DFT results

Formula  Space group  Functional  Result
Cu2ZnAs2  P21/c  r2SCAN+rVV10  formation enthalpy 0.0 eV/atom
monoclinic Mn2NF  C2/m  r2SCAN  density 5.07 g/cm3; E_compound − E_competing phases 154 meV atom⁻¹; E_coh per atom 4.33 eV/atom; N(EF) 0.28 per eV per atom
K3Ag3As2  R-3m  r2SCAN+rVV10  density 4.58 g/cm3; E_compound − E_competing phases -32 meV atom⁻¹; E_coh per atom 2.72 eV/atom
Cs2GeSi  P-42c  r2SCAN  total magnetic moment per atom 0.0 μ_B/atom